Within r2SCAN + defect scattering theory, a C interstitial defect next to a Li vacancy in cubic Al3Li (Pm-3m) (remark: not checked against measurements; probably only metastable against splitting into two defects) is found to have a specific residual resistivity (dilute limit) of 10.9 μΩ cm per at.%.
C at a vacancy of Al near Al on Ru's site in Ru2Al3 (I4/mmm) was studied in PBEsol + defect scattering theory (remark: not checked against measurements), where its Δρ0,avg/c in the dilute limit equals 46.4 μΩ cm per at.%.